Calculations on the WMo3 (0001) surface [R-3m] (3.7 Å thick film) with DFT (LDA) (remark: doubtful: it includes the strain energy of another functional's geometry) yield a surface energy of 3.7 J/m2.
With PBE+D3, we obtain for the rock-salt BaSe (110) surface (14.1 Å thick film) (remark: doubtful: it includes the strain energy of another functional's geometry) a surface energy of 0.7 J/m2.
With DFT-PBE, we obtain for the In4GaP3Sb2 (11-20) surface [R3m] (4.3 Å thick film) (remark: doubtful: it includes the strain energy of another functional's geometry) a surface energy of 0.3 J/m2.
With DFT-PBEsol, we obtain for the (11-20) surface of AgScS2 [R3m] (7.5 Å film) (remark: doubtful: it includes the strain energy of another functional's geometry) a surface energy of 0.6 J/m2.
With PW91, we obtain for the TiIrSi2 (100) surface [Pmn2_1] (7.9 Å thick film) (remark: doubtful: it includes the strain energy of another functional's geometry) a surface energy of 1.3 J/m2.
Calculations on the TiN (001) surface (6.3 Å thick film) with DFT-PBEsol yield a surface energy of 1.5 J/m2.
Calculations on the (110) surface of half-Heusler ScPdSb [F-43m] (11.1 Å film) with DFT-PBEsol yield a surface energy of 1.4 J/m2.
Calculations on the LiSbS2 (001) surface [C2/c] (5.5 Å thick film) with PBE+D3(BJ) (remark: doubtful: it includes the strain energy of another functional's geometry) yield a surface energy of 0.5 J/m2.
Calculations on the B2 KCl (110) surface [Pm-3m] (16.3 Å thick film) with PBE+D4 yield a surface energy of 0.3 J/m2. In experiments on KCl (Fm-3m), the surface energy is 0.11 J/m² (298 K).
With DFT-r2SCAN, we obtain for the MnCo (11-20) surface [P-6m2] (4.9 Å thick film) (remark: doubtful) a surface energy of 3.6 J/m2.
With rSCAN, we obtain for the SrGaSiH (11-20) surface [P3m1] (8.4 Å thick film) (remark: doubtful: it includes the strain energy of another functional's geometry) a surface energy of 0.9 J/m2.
Calculations on the HfVO4 (100) surface [P2_1] (4.8 Å thick film) with PBEsol+U (remark: doubtful: it includes the strain energy of another functional's geometry) yield a surface energy of 1.4 J/m2.